reaction MeCpH* → (MeCp)* + H* on Si-terminated HfSi(210) (axes b < c < a), MeCpH: 1-methylcyclopentadiene by optB88-vdW//rev-vdW-DF2 (remark: the same calculation in rev-vdW-DF2 missed its lab check; the saddle is mainly another motion than the bond's breaking) → activation barrier relative to the adsorbed reactant 0.52 eV, E_TS relative to the gas-phase reactant -0.70 eV
Ti(CH3CH(CH3)O)3(a) → Ti(CH3CH(CH3)O)2(a) + CH3CH(CH3)O(a) on Ti5Si3(0001), Si/Ti-terminated by r²SCAN+rVV10//rev-vdW-DF2 (remark: the same calculation in rev-vdW-DF2 missed its lab check; run without spin, with rev-vdW-DF2's change with spin added; the program warned about an electronic state) → activation barrier relative to the adsorbed reactant 0.66 eV
CH3CH2I(ads) → C2H5(ads) + I(ads) on the Pt(111) surface by RPBE//rev-vdW-DF2 (remark: further bonds break past the saddle) → activation barrier relative to the adsorbed reactant 0.34 eV, E_TS relative to the gas-phase reactant 0.19 eV
reaction RhF6* → RhF5* + F* on Si-terminated MnP-type RhSi(011) (axes b < a < c) precovered with 7.6 Cl per nm², 1.58 nm² cell by RPBE//rev-vdW-DF2 (remark: the layer rearranges into a higher form than its reference, and a lower one may exist; an adsorbed state may be short-lived; it may split as it lands) → activation barrier relative to the adsorbed reactant 0.33 eV
CH2CH(a) → C2H2(a) + H(a) on CoSi2(110)-Co/Si by optB88-vdW//rev-vdW-DF2 (remark: the same calculation in rev-vdW-DF2 missed its lab check) → activation barrier relative to the adsorbed reactant 0.81 eV
reaction Ir(C2H4)2(acac)* → Ir(CH3C(O)CC(CH3)O)(C2H4)2* + H* on Ir(211) precovered with 7.7 CO per nm², 1.82 nm² cell, acac: acetylacetonate by r²SCAN+rVV10//rev-vdW-DF2 (remark: the same calculation in rev-vdW-DF2 missed its lab check on clean surfaces' barriers) → activation barrier relative to the adsorbed reactant 0.63 eV, E_TS relative to the gas-phase reactant -0.88 eV, transition-state destabilization relative to the clean surface, both energies referenced to the gas (positive = less stable) 2.10 eV
surface reaction SiH3CH3_ad → SiH2CH3_ad + H_ad on Si-terminated Mo3Si(110) in the presence of 8.9 coadsorbed Cl per nm², 1.35 nm² cell by r²SCAN+rVV10//rev-vdW-DF2 (remark: the same calculation in rev-vdW-DF2 missed its lab check on clean surfaces' barriers; the layer rearranges into a higher form than its reference, and a lower one may exist; only an estimate, as no saddle converged) → activation barrier relative to the adsorbed reactant 1.01 eV, reverse activation energy relative to the separately adsorbed products 0.58 eV, E_TS relative to the gas-phase reactant 0.71 eV
reaction Ni(EtCp)2* → Ni(EtCp)* + (EtCp)* on Al-terminated NiAl(100) by RPBE//rev-vdW-DF2 (remark: DFT didn't follow the whole path) → activation barrier relative to the adsorbed reactant 0.58 eV, E_TS relative to the gas-phase reactant -0.09 eV